Simulation summary

magnesium aluminate spinel (#227), substitutional Pb impurity at the Mg site / DD-RSH-CAM / minimum Pb–O interatomic distance in charge state +2 1.99 Å / off-center distance of the Pb dopant, charge state +2 0.01 Å / minimum Pb–O interatomic distance in charge state +1 2.09 Å / off-center distance of the Pb dopant, charge state +1 0.00 Å / minimum Pb–O interatomic distance in charge state 0 2.19 Å / off-center distance of the Pb dopant, charge state 0 0.01 Å
Ge(001) 2×1 surface without co-adsorbates, reaction In(CH3)2* → InCH3* + CH3* (decomposition of an adsorbed fragment; the group's CH3 moves to a surface Ge atom that is three or more bonds from its site, and its In atom bonds to a surface Ge atom that is two bonds from its site) at the two atoms of one dimer (Ge-In(CH3)2 and Ge-CH3), 2.56 nm² cell / RPBE//r²SCAN+rVV10 (remark: r2SCAN+rVV10 missed its lab check on barriers; the reference surface relaxed to a lower form) / barrier height 0.83 eV / E_a,rev 1.35 eV
SiH3Cl* → SiH3* + Cl* on TaSi2(10-12), Si-terminated, 3.9 N(CH3)2 nm⁻² precoverage, 1.53 nm² cell / optB88-vdW//rev-vdW-DF2 (remark: the same calculation in rev-vdW-DF2 missed its lab check on clean surfaces' barriers; the surface itself rearranges; the layer rearranges into a higher form than its reference, and a lower one may exist) / reverse reaction barrier with respect to separately adsorbed products 1.36 eV
solid Mg(C14H29OSi2)2 (C14H29OSi2 has SMILES C[Si](C)(C)[CH-]C=C(CC1CCCO1)[Si](C)(C)C), molecular crystal, space group Pccn, 4 formula units per primitive cell / rev-vdW-DF2 / d_avg(Mg–O) 2.078 Å / d_avg(Mg–C) 2.180 Å / closest approach of carbon and hydrogen atoms in different molecules 2.80 Å / min. intermol. H-H dist. 2.24 Å / min. intermol. C-C dist. 3.55 Å
rutile TiO2 (P42/mnm), Os on Ti's site, net spin 2 μB at charge 0 and 1 μB at charge -1 / HISS (remark: depends on the cell's size) / configuration-coordinate difference ΔQ between the q = 0 and q = -1 equilibrium geometries 1.25 amu^½ Å / maximum displacement of any atom between the q = 0 and q = -1 geometries 0.08 Å
MgZn3Se4 (#215), substitutional Rh impurity at the Mg site, an ordered alloy, in the growth that favours it most, with chemical potentials relative to the elements of -0.02 eV for Rh and -2.1 eV for Mg / r²SCAN with HSE06 band edges (remark: not checked against measurements) / energy of formation for net charge +2 with the electron chemical potential at the VBM 0.55 eV / energy of formation for net charge +1 with the electron chemical potential at the VBM 0.84 eV / energy of formation for net charge 0 with the electron chemical potential at the VBM 1.50 eV / energy of formation for net charge -1 with the electron chemical potential at the VBM 3.66 eV / energy of formation for net charge -2 with the electron chemical potential at the VBM 7.14 eV / E_form (E_F at midgap) 1.50 eV
reaction Ir(C2H4)2(Cp)* → Ir(C2H4)2* + (Cp)* on Ir(211) precovered with 1.6 (Cp) per nm², 1.82 nm² cell / harmonic transition-state theory on rev-vdW-DF2 (remark: this method missed its lab check on clean surfaces' barriers; the barrier may be too high, as the path starts above the reactants' lowest state; the saddle has no imaginary mode on a rigid slab; may be too fast, as any rise to the separated fragments isn't counted) / log₁₀ of the reaction probability per gas-surface collision at 300 °C, without blocking by the layer 0.0
HZO (#7), substitutional F impurity at the O site next to a substitutional La impurity at the Zr site, polar orthorhombic phase, Hf and Zr in alternate (001) planes, charge -1, spin 1/2, on the O site with 1 Hf and 2 Zr at a mean 2.11 Å, about C1 symmetry, nucleus: O with 2 Zr at 2.01 to 2.21 Å and 1 Hf at 2.08 Å, 2.21 Å from the atom with the most spin / r²SCAN on HSE06 geometries (remark: this charge is never the stable one) / ¹⁷O NQCC 1.70 MHz / integrated spin magnetization in the atom's Voronoi volume 0.049 electrons
titanium monosilicide (#62), vacancy-assisted Rh migration, on Ti's site, paired with a vacancy of Ti, axes b < c < a / RPBE on r²SCAN geometries (remark: not checked against measurements) / solute–vacancy binding energy (positive = attractive) 0.44 eV
perovskite SrZrO3 with 1 Bi and 1 Li both substituting for Sr per 8 formula units, lowest arrangement found, stress-free, space group Pm, pseudocubic axes a ≤ b ≤ c / DFT (LDA) (remark: not checked against measurements; includes local shifts around the defects) / site-averaged Zr polar displacement δ_a 0.000 Å / avg. Zr polar shift ∥ b 0.032 Å / average polar displacement of Zr along c 0.039 Å
Si0.5Ge0.5(100)-(2×1), with one F on each dimer atom, etch step (*Ge)(*Si)(*SiF)GeF + HF(g) → (*Ge)(*Si)GeF2 + *SiHF (HF breaking the Ge-Si dimer bond), at the Ge that starts bonded to F at 1.75, Si at 2.40, Si at 2.47 and Ge at 2.44 Å, whose 2.47 Å bond breaks, 1.22 nm² cell / transition-state theory on RPBE//r²SCAN+rVV10 (remark: r2SCAN+rVV10 missed its lab check on barriers; one random arrangement of the alloy) / log10 of the rate of passage through the TS in s⁻¹ per free site from the gas-phase reactant at 1 Torr and 25 °C -21.1 / log10 of the rate of passage through the TS in s⁻¹ per free site from the gas-phase reactant at 1 Torr and 250 °C -10.7 / log10 of the rate of passage through the TS in s⁻¹ per free site from the gas-phase reactant at 1 Torr and 600 °C -5.1
(CH3)3CNH2 adsorbed on Mo(110) precovered with 1.1 PhMe per nm², 1.75 nm² cell / optB88-vdW//rev-vdW-DF2 (remark: the same calculation in rev-vdW-DF2 missed its lab check on clean surfaces) / E_ad (negative = bound) -1.30 eV
adsorbate-free Pt(111) surface, ordered monolayer of the thiol C7H8S (R-SH → RS* + ½ H2, R = benzyl), 4.28 molecules per nm², 2 per cell / optB88-vdW on rev-vdW-DF2 geometries (remark: not checked against measurements) / ΔE_rxn per molecule (vs uncoated surface + gas, negative if favourable) -1.96 eV
clean (001)-oriented monoclinic HfO2 surface, surface Hf atom (bonded to 5 O, and to F and C of the adsorbate; 1.4 Å below the adsorbate-free surface's top heavy atom) beside reacted hexafluorobutadiene (split into C4F4 (on Hf and O) and 2 × F (on Hf)), coverage 0.95 per nm² / r²SCAN on r²SCAN+rVV10 geometries (remark: the surface is metastable, as it has a lower form; other products may be lower) / Bader atomic charge q(Hf) in the electronic ground state 2.60 e / Bader charge of Hf with the core hole (hole charge included) 2.73 e
α-Al2O3 (R-3c), interstitial Ta, charge 0, spin 1/2, about C1 symmetry, nucleus: O with 4 Al at 1.85 to 2.09 Å, 3.16 Å from the atom with the most spin / DFT-HSE06 / a_iso(¹⁷O) -23.6 MHz / ¹⁷O dipolar hyperfine coupling T (A∥ = a_iso + 2T) -2.31 MHz / ¹⁷O NQCC 2.65 MHz / EFG asymmetry (V_xx − V_yy)/V_zz 0.09 / integrated spin magnetization in the atom's Voronoi volume 0.030 electrons / site-projected net spin of s character (PAW sphere) 0.003 electrons
Nb (Im-3m), in tension along [111], other stresses relaxed / DFT-r2SCAN (remark: past the first instability in r2SCAN) / dilatation at 30% applied strain in tension 10.9 % / dilatation at 32.5% applied strain in tension 12.2 % / dilatation at 35% applied strain in tension 13.2 % / dilatation at 36.4% applied strain in tension 13.6 % / dilatation at 37.5% applied strain in tension 14.0 % / dilatation at 40% applied strain in tension 14.4 %